Calculations on a (11-20)-oriented Al4RhF15 surface [No. 167] with r²SCAN yield a ΔE_ads(CO) with the XC functional of this run of -2.69 eV and an intramolecular bond distance in adsorbed CO of 1.126 Å.

With r²SCAN, we obtain for a (001)-oriented Pb8Fe2O11 surface [No. 126] a ΔE_ads(CO) with the XC functional of this run of -0.18 eV, a ΔE_ads(H2O) with the XC functional of this run of -0.67 eV and an E_ads(CO) − E_ads(H2O) with this run's functional of 0.49 eV.

Calculations on a (100)-oriented CrSnF7 surface [No. 14] with r²SCAN yield a ΔE_ads(CO) with the XC functional of this run of -0.14 eV and an intramolecular bond distance in adsorbed CO of 1.125 Å.

With r²SCAN, we obtain for the (01-12) surface of LuYCl6 [R-3] a ΔE_ads(CO) with the XC functional of this run of -0.63 eV.

Calculations on a (001)-oriented PdAlF5 surface [No. 15] with r²SCAN yield a ΔE_ads(CO) with the XC functional of this run of -1.06 eV and an intramolecular bond distance in adsorbed CO of 1.124 Å.

With r²SCAN, we obtain for a (100)-oriented Mg2HgF6 surface [No. 136] a ΔE_ads(CO) with the XC functional of this run of -0.36 eV.

With r2SCAN+rVV10, we obtain for a (100)-oriented AcP surface [No. 225] (slab: large) a ΔE_ads(CO) with the XC functional of this run of -0.52 eV.

With r2SCAN+rVV10, we obtain for a (100)-oriented ScSbSe3 surface [No. 15] (slab: large) a ΔE_ads(CO) with the XC functional of this run of -0.71 eV.

With r²SCAN, we obtain for a (11-20)-oriented LiSc6RhBr12 surface [No. 148] a ΔE_ads(CO) with the XC functional of this run of -0.58 eV and an intramolecular bond distance in adsorbed CO of 1.126 Å.

With r²SCAN, we obtain for the (11-20) surface of AlRhF6 [R-3] a ΔE_ads(CO) with the XC functional of this run of -2.62 eV.

With r²SCAN, we obtain for the (010) surface of SnSbF5 [Cc] a ΔE_ads(CO) with the XC functional of this run of -0.14 eV and an intramolecular bond distance in adsorbed CO of 1.126 Å.

Calculations on a (100)-oriented LiMg4GaF12 surface [No. 109] with r²SCAN yield a ΔE_ads(CO) with the XC functional of this run of -0.76 eV and an intramolecular bond distance in adsorbed CO of 1.120 Å.

Calculations on the (11-20) surface of Mg7TeI12 [R-3] with r2SCAN+rVV10 yield a ΔE_ads(CO) with the XC functional of this run of -0.65 eV and an intramolecular bond distance in adsorbed CO of 1.122 Å.

With r2SCAN+rVV10, we obtain for a (11-20)-oriented Tb7MnBr12 surface [No. 148] a ΔE_ads(CO) with the XC functional of this run of -0.56 eV and an intramolecular bond distance in adsorbed CO of 1.130 Å.

With r²SCAN, we obtain for a (0001)-oriented YF3 surface [No. 165] a ΔE_ads(CO) with the XC functional of this run of -0.32 eV and an intramolecular bond distance in adsorbed CO of 1.123 Å.

With r2SCAN+rVV10, we obtain for the (11-20) surface of NaAgSc6I12 [R-3] a ΔE_ads(CO) with the XC functional of this run of -0.81 eV and an intramolecular bond distance in adsorbed CO of 1.128 Å.

Calculations on a (110)-oriented Mg2ZnF6 surface [No. 136] with r²SCAN yield a ΔE_ads(CO) with the XC functional of this run of -0.51 eV.

Calculations on a (010)-oriented Ac2MgZrTe6 surface [No. 14] (slab: large) with r2SCAN+rVV10 yield a ΔE_ads(CO) with the XC functional of this run of -0.87 eV.

Calculations on a (11-2)-oriented AlZrF7 surface [No. 14] with r²SCAN yield a ΔE_ads(CO) with the XC functional of this run of -0.67 eV.

Calculations on a (100)-oriented AlSnF7 surface [No. 74] with r²SCAN yield a ΔE_ads(CO) with the XC functional of this run of -0.42 eV and an intramolecular bond distance in adsorbed CO of 1.117 Å.